First-principles data

rev-vdW-DF2 gives SiIN(CH3)2* dissociation to SiN(CH3)2* and I* on C54-phase TiSi2(131) with mixed Si/Ti termination (indexed with a < b < c) a d(Si–I) at the transition state for the bond being cleaved of 4.64 angstrom and a net Bader charge of the adsorbate at the transition state of -0.82 e.
HSE06 on r2SCAN geometries predicts that a Ga atom (neighbours O at 1.82, 1.85 and 1.86 Å; H at 1.63 Å; nearest metal Ga at 3.10 Å; 1.63 Å from the defect) at an O vacancy holding two H (charge 0; as two H on metals; the missing O was bonded to 2 In and 2 Ga; nearest metals Ga at 2.0 Å, Ga at 2.0 Å, In at 2.6 Å, In at 2.6 Å and Ga at 3.5 Å) in amorphous In-Ga oxide (In:Ga = 2:1) (remark: such values missed their lab check; a learned potential made the glass) has a C_Q(⁷¹Ga) of 13.0 MHz and an EFG tensor asymmetry of 0.60.
PBEsol on HSE06 geometries gives Os_Zr in monoclinic zirconium(IV) oxide (space group P21/c) (charge +2, spin 1, about C1 symmetry, nucleus: Zr with 7 O at 2.04 to 2.27 Å, 3.46 Å from the atom with the most spin) a local spin population from Voronoi analysis of 0.007 electrons.
PBEsol with a finer k-mesh on r2SCAN+rVV10 geometries predicts that a polar o-phase (Pca21) HfO2 (001) layer between two grounded Co-terminated CoSi2 (001) contacts (thickness = 8 cation planes, misfit strain applied to the fluorite-type CoSi2 electrodes, abrupt interfaces and a single domain assumed, polarization w.r.t. nonpolar cubic fluorite) (remark: the same calculation in HSE06 missed its lab check; the electrode is strained by up to 5.6%) has a p-type Schottky barrier with polarisation pointing towards the interface of 1.39 eV.
LAK on r2SCAN geometries gives an In atom (bonded to 5 O; 3.71 Å from the defect) at an O vacancy holding two H (charge 0; as two H on metals; the missing O was bonded to 2 In and 1 Zn; nearest metals Zn at 1.8 Å, In at 1.9 Å, In at 2.4 Å, In at 3.1 Å and Zn at 3.6 Å) in amorphous In-Zn mixed oxide with a molar In-to-Zn ratio of 1:2 (remark: such values missed their lab check, which had only other elements; a learned potential made the glass) an indium-115 quadrupolar coupling C_Q of 146 MHz.
r2SCAN-D4//ωB97X-D3(BJ) predicts that the gas-phase protolysis Ta(NH2)2Cl3 + NH3 → Ta(NH2)3Cl2 + HCl (remark: the same calculation in ωB97M-V missed its lab check on transition metals' reaction enthalpies) has a ΔH of reaction at 298 K of 59.9 kJ/mol.
HSE06-D3(BJ)//r2SCAN+rVV10 predicts that the reaction Cl* + H* → HCl(g) (recombinative desorption) at two bonded surface atoms (Ga-Cl and P-H) on otherwise clean GaP(110) (1.25 nm² cell) (remark: its k-points omit Γ, so the gap may be too wide) has a calculated HOMO–LUMO gap of the thin slab before reaction (including surface states) of 2.39 eV, an E_HOMO (slab, vs. vacuum, before reaction) of -6.27 eV, a lowest unoccupied orbital energy of the unreacted slab on the vacuum scale of -3.87 eV, a calculated band gap E_g of the thin slab with surface states at the transition-state geometry of 2.41 eV, a calculated energy gap of the reacted thin slab including surface states once any gaseous product has left of 2.34 eV and a highest occupied level of the slab relative to the vacuum level after the reaction and removal of any gaseous product of -6.03 eV.
PBEsol on HSE06 geometries predicts that an Al_Y-Al_Y pair in C-type yttrium sesquioxide (charge -1, spin 1/2, on the Y site with 6 O at a mean 2.28 Å and the Y site with 6 O at a mean 2.28 Å, about C1 symmetry, nucleus: O with 1 Al at 1.86 Å and 3 Y at 2.37 to 2.40 Å, 2.4 Å from the atom with the most spin) has an isotropic hyperfine parameter a for ¹⁷O of -19.7 MHz, an anisotropic ¹⁷O hyperfine coupling constant b (A∥ = a + 2b) of -1.63 MHz, an electric quadrupole interaction constant eQV_zz/h of O-17 of -1.95 MHz and a local spin population from Voronoi analysis of 0.043 electrons.
r2SCAN+rVV10 gives the band of the antisymmetric deformation of SiH3 bonded to Si (mixed with the antisymmetric deformation of SiH3 bonded to Ge; 2 modes per cell) at the reacting site after the step Si2H6(g) → SiH3* + SiH3* (at two bonded surface atoms (bare Si and bare Ge)) on otherwise hydrogen-covered silicon (110) face (1.3 nm² per periodic cell) (remark: the product may have lower forms) a min. harmonic freq. in the band of 928 1/cm and a harmonic wavenumber of the highest mode in the band of 946 1/cm.
r²SCAN predicts that a Ge dangling bond (backed by two Si and one Ge) with added OH near the interface of SiO2 on relaxed Si0.75Ge0.25(001) (0.9 Å from interface 1 on the Si0.75Ge0.25 side) (remark: one site in one model; the site was built around H, so may be tight; a lower structure may be missing; not checked against measurements) has a passivation energy with atoms taken from or released to O2 and H2 molecules, E_F at mid-gap of Si0.75Ge0.25 (negative exothermic) of -3.46 eV and an energy of passivation by H2O with release of 1/2 H2 (exothermic if negative), Fermi level at mid-gap of Si0.75Ge0.25 of -0.98 eV.
HSE predicts that F on O's site next to F on O's site in HfZrO4 (space group Pc) (polar orthorhombic phase, Hf and Zr in alternate (001) planes, charge +1, spin 1/2, on the O site with 1 Hf and 2 Zr at a mean 2.11 Å and the O site with 2 Hf and 1 Zr at a mean 2.11 Å, about C1 symmetry, nucleus: Hf with 7 O at 2.06 to 2.32 Å, 3.27 Å from the atom with the most spin) (remark: hardly checked against measurements for such a metal; this charge is never the stable one; the isotropic part lacks core polarization) has a Hf-177 isotropic HFCC of -10.9 MHz and an axial part (A∥ − A_iso)/2 of the ¹⁷⁷Hf hyperfine tensor of 1.56 MHz.
r²SCAN predicts that a Ga atom (bonded to 4 O; 3.63 Å from the defect) at an O vacancy holding one H (charge +1; as H on metal; the missing O was bonded to 1 In and 2 Ga; nearest metals Ga at 1.9 Å, In at 2.3 Å, Ga at 2.5 Å, Ga at 2.8 Å and Ga at 3.5 Å) in amorphous In-Ga mixed oxide with a molar In-to-Ga ratio of 1:2 (remark: such values missed their lab check; a learned potential made the glass) has a C_Q(⁷¹Ga) of -16.9 MHz and an EFG tensor asymmetry of 0.63.
LAK on r2SCAN geometries predicts that an In atom (with a share of the trapped electrons; neighbours O at 2.10, 2.13, 2.21 and 2.36 Å; nearest metal In at 2.86 Å; 2.94 Å from the defect) at interstitial H (charge -1; as a hydroxyl; nearest metals In at 2.6 Å, Zn at 2.6 Å, Zn at 2.6 Å, In at 2.7 Å and In at 2.8 Å) in amorphous oxide with a metal composition of In:Ga:Zn = 2:1:2 (remark: such values missed their lab check, which had only other elements; a learned potential made the glass; it may ionize in a larger cell; metals trap two of the electrons, and in HSE06 such forms are almost never as stable as charge +1) has an indium-115 quadrupolar coupling C_Q of 174 MHz and an EFG tensor asymmetry of 0.14.
HSE06 on r2SCAN geometries predicts that an O atom (bonded to 1 In, 1 Ga and 1 Zn; 3.55 Å from the defect) at an O vacancy (charge +2; the missing O was bonded to 1 In, 1 Ga and 2 Zn; nearest metals Ga at 2.5 Å, In at 2.6 Å, Zn at 2.6 Å, Zn at 3.4 Å and Ga at 3.5 Å) in amorphous oxide with a metal composition of In:Ga:Zn = 1:2:1 (remark: such values missed their lab check; a learned potential made the glass) has a ¹⁷O quadrupole coupling constant (C_Q) of 5.50 MHz.
r2SCAN ΔSCF gives Cu on Ga's site next to Sn on Ga's site in zinc-blende GaAs (space group F-43m) (charge -1, atom: As with 1 Cu at 2.35 Å, 2 Ga at 2.44 Å and 1 Sn at 2.58 Å, 2.3 Å from the defect) (remark: such values missed their lab check; one k-point can split like atoms by about 0.3 eV) an As 3d BE shift vs. pristine crystal of -0.37 eV, an initial-state term of ΔE_B(As 3d) (defective minus perfect crystal) of -0.34 eV and a core-hole screening component of the arsenic 3d XPS chemical shift vs. the defect-free crystal of -0.03 eV.
RPBE//r2SCAN+rVV10 predicts that the reaction O-H* + O-Zr(NMe2)3* → (O)2Zr(NMe2)2* + HNMe2 (later ligand exchange; following O-H* + Zr(NMe2)4 → O-Zr(NMe2)3* + HNMe2; the grafted Zr is bonded to two O and one OH of the surface) on hydroxylated monoclinic HfO2(001), with 7.6 bridging OH per nm² (1.06 nm² cell) (remark: not checked against measurements) has a reaction energy ΔE with the products at infinite separation of -0.65 eV, an energy of reaction to the adsorbed products, without desorption of -0.76 eV and a desorption energy of the gas-phase product of 0.11 eV.
r²SCAN predicts that a single O atom inserted into amorphous TaB2 (in one cell, at the most stable site, with nearby atoms B 1.49, Ta 2.07, Ta 2.14, Ta 2.17 Å away) (remark: a most stable site has a host atom moved to another place, and a lower one may have been missed; a learned potential made the glass) has a Bader effective charge of O of -1.45 e, a rough estimate of the partial volume of oxygen of 7.1 Å3 and a max. displacement u_max of the host atoms (reached by B) of 3.19 angstrom.
rev-vdW-DF2 gives an ordered monolayer of the carboxylic acid C12H24O3 (R-COOH → RCOO* + H*, R = 11-hydroxyundecyl, H* on a surface anion) on adsorbate-free wurtzite-structure ZnO(10-10) (grafting density 3.98 molecules/nm², 2 per simulation cell) a count of tail torsion angles in the gauche state of 0 per cell, an average number of bonds formed with the substrate of 2 per molecule and a mean bond length between adsorbate O and surface Zn of 2.10 angstrom.
r2SCAN-D4//ωB97X-D3(BJ) predicts that gaseous SeMe(NiPr2) (name: (diisopropylamido)(methyl)selenium) (remark: not checked against measurements) has a vertical IE of 7.54 eV, an adiabatic electron affinity (anion is a weakly bound complex of fragments) of 0.41 eV and an anion VDE (anion is a weakly bound complex of fragments) of 2.08 eV.
LAK predicts that Pd2In (space group Pnma) (remark: not checked against measurements) has a ballistic conductance per unit area across the (001) plane of 0.672 ×10¹⁵ S/m², a ballistic conductance per unit area across the (100) plane of 0.460 ×10¹⁵ S/m², a ballistic conductance per unit area across the (010) plane of 0.613 ×10¹⁵ S/m², a ballistic conductance per unit area across the (110) plane of 0.565 ×10¹⁵ S/m², a ballistic conductance per unit area across the (101) plane of 0.513 ×10¹⁵ S/m² and a ballistic conductance per unit area across the (011) plane of 0.667 ×10¹⁵ S/m².
HSE predicts that Li migration by the vacancy mechanism in zinc-blende ZnS (space group F-43m) (path: the lowest for long-range travel, on Zn's site, paired with a vacancy of Zn, charge -3) (remark: the pair may not be bound; not checked against measurements) has a diffusion energy barrier of 1.19 eV, an activation volume for migration (positive when the barrier increases with pressure) of -1.4 Å3, a strain derivative of the migration barrier for biaxial strain in the (001) plane (tensile positive), minimum over orientations of -31 meV/%, a rate of change of the diffusion barrier with equibiaxial tensile strain in the (001) plane, highest value over orientations of 78 meV/%, a minimum strain derivative of the migration barrier over orientations, uniaxial stress along [110] (tensile strain positive) of -17 meV/% and a highest change in migration barrier per unit tensile strain over all orientations, uniaxial stress along [110] of 53 meV/%.
r2SCAN+rVV10 predicts that the removal of one surface atom as H2O(g) on rearranged form of fluorinated α-Al2O3(1-102), with terminal F and bridging F, after adsorbing 1.6 HF per nm² (1.22 nm² slab cell) (remark: not checked against measurements; a rebuilt layer, which a real surface needn't reach; an upper bound) has an energy required for removal at the least strongly held site found, any ligands being taken from the surface of 3.63 eV.
LAK on r2SCAN geometries gives an In atom (bonded to 6 O; to 7 O without the defect; 2.93 Å from the defect) at interstitial H (charge +1; as a hydroxyl; nearest metals Ga at 2.3 Å, In at 2.7 Å, In at 2.7 Å, In at 2.9 Å and In at 2.9 Å) in amorphous oxide with a metal composition of In:Ga:Zn = 3:1:2 (remark: such values missed their lab check, which had only other elements; a learned potential made the glass; includes a lasting rearrangement of the glass) an indium-115 quadrupolar coupling C_Q of -186 MHz.
ωB97X-D3(BJ) predicts that the gas-phase oxidative addition Rh(EtCp) + H2O → RhH(EtCp)(OH) has an O–H distance in the product (broken bond) of 2.43 angstrom, a MBO of the broken O–H bond in the product of 0.03, a distance between the newly bonded Rh and O atoms in the product of 1.91 angstrom, a MBO(Rh–O) for the new bond in the product of 0.89, a distance between the newly bonded Rh and H atoms in the product of 1.57 angstrom and a MBO(Rh–H) for the new bond in the product of 0.92.
HSE predicts that an N vacancy with 2 H atoms added near the interface between Al2O3 and GaN(0001) (Al2O3/GaN interface 1, gallium-polar (0001) orientation of the GaN, 1.5 Å into the GaN) (remark: one site in one model; the defect moves or rebonds away from this site; includes a wider rearrangement of the stack; the passivant doesn't stay bonded at the defect; its depth differs with its charge; not checked against measurements) has a passivation energy referenced to molecular H2 (negative = exothermic, E_F at mid-gap of GaN) of 0.72 eV.
r²SCAN predicts that Al0.75Sc0.25N:Hf with compensating cation vacancies, layered hexagonal with the layers fixed flat, cation-site fractions 6.25% Hf and 2.08% vacant (wz (0001) in-plane lattice, ε_∥ = -1%, 1 SQS, Al32Sc12Hf3N48) (remark: not checked against measurements) has a cell parameter a of 3.244 angstrom and a c-axis lattice constant of 4.571 angstrom.
G0W0@ωB97X-D3(BJ)//ωB97X-D3(BJ) predicts that gaseous Zr(NCO)(NMe2)3 (name: tris(dimethylamido)(isocyanato)zirconium) (remark: not checked against measurements) has a binding energy of the occupied level numbered 1 from the HOMO, degenerate sets counted once of 8.5 eV, a binding energy of the occupied level numbered 2 from the HOMO, degenerate sets counted once of 10.2 eV, a binding energy of the occupied level numbered 3 from the HOMO, degenerate sets counted once of 11.0 eV, a binding energy of the occupied level numbered 4 from the HOMO, degenerate sets counted once of 11.4 eV, a binding energy of the occupied level numbered 5 from the HOMO, degenerate sets counted once of 13.2 eV and a binding energy of the occupied level numbered 6 from the HOMO, degenerate sets counted once of 14.0 eV.
ωB97M-V/SMD//B3LYP-D4 predicts that Si–N bond cleavage in Si(NH2)(OH)2-NHSiH3 (a silicon nitride cluster model) by HF2⁻ with NH4⁺ in aqueous solution (3 more waters included explicitly, 1 mol dm⁻³ etchant with its components already associated, proceeds associatively) (remark: this method missed its lab check) has an IM3 adduct electronic energy (vs. free reactants) of -80.5 kJ/mol, a TS4 electronic energy relative to infinitely separated reactants (Si-N bond scission) of -70.3 kJ/mol and an electronic energy of the product complex relative to the isolated reactants of -139.2 kJ/mol.
ωB97M-V//ωB97X-D3(BJ) predicts that the gas-phase addition WO2Cl2 + SiH3N(CH3)2 → WO(N(CH3)2)(SiH3O)Cl2 (remark: not checked against measurements) has a ΔH of reaction at 298 K of -106.5 kJ/mol, a reaction Gibbs energy Δ_rG at 100 °C and 1 bar of -44.1 kJ/mol, a reaction Gibbs energy Δ_rG at 200 °C and 1 bar of -26.1 kJ/mol, a reaction Gibbs energy Δ_rG at 300 °C and 1 bar of -8.1 kJ/mol and a reaction Gibbs energy Δ_rG at 400 °C and 1 bar of 9.9 kJ/mol.
r2SCAN+rVV10 on rev-vdW-DF2 geometries gives an ordered monolayer of the amine C12H27N (R-NH2 → RNH2*, R = dodecyl) on bare CoSi2(111), ending in a Si-Co-Si trilayer (grafting density 5.47 molecules/nm², 2 per simulation cell) (remark: this kind of calculation missed its lab check; such changes were mostly too negative; not every molecule is bonded to the surface) a change in work function after coating (Δφ) of -2.81 eV.
r2SCAN+rVV10 gives a shorted capacitor of wurtzite ZnO (0001) between Ni(111) electrodes (8 cation planes thick, fcc Ni strained to fit the film, abrupt single-domain model, at the interface that the polarization points away from) (remark: not checked against measurements) a d(outermost film cations–first electrode plane) of 2.59 angstrom, a first-layer buckling of the electrode of 0.19 angstrom, an electrode Bader charge (half nearest the interface) of 3.22 e/nm², a mean magnetic moment in the electrode's first plane of 0.83 μB, an average net Bader charge of the outermost O in the film of -1.22 e and a maximum O–cation rumpling at the film's termination (positive for O outward) of 0.71 angstrom.
a collision-limit estimate on CCSD(T)//PBE0-D3(BJ) gives the gas-phase reaction VOCl3 → VCl3 + O (remark: not checked against measurements; the program warned about an electronic state) a log10 of an upper bound on the high-pressure rate constant in s⁻¹ at 200 °C of -43.1, a log10 of an upper bound on the high-pressure rate constant in s⁻¹ at 300 °C of -32.4 and a log10 of an upper bound on the high-pressure rate constant in s⁻¹ at 400 °C of -24.9.